Computed values

Crystal & Case & Functional & Remark & Energy change on dopant segregation from the film center (negative if energetically preferred) [eV per Gd] \\
\hline
a free-standing (110) film of 6 cation layers cut from rutile (P42/mnm) TiO2 & 2×1 cell, bare, doped with 2 Gd for Ti and 1 O vacancy per 38 Å² cell, dopants in the second cation layer & r2SCAN+rVV10 & this method missed its lab check & -0.235 \\
a free-standing (111) film of 6 cation layers cut from polar orthorhombic (Pca21) Hf0.5Zr0.5O2 & polar axis c, Hf and Zr in alternate planes, with 1 × (OH⁻ added on the positive face and H⁺ added on the negative face), doped with 2 Gd for Hf and 1 O vacancy per 45 Å² cell, dopants in the outermost cation layer at the polarization's negative face & r2SCAN+rVV10 & this method missed its lab check; includes a lasting rearrangement of the host; the doped film is only metastable with the dopants in the middle & -0.798 \\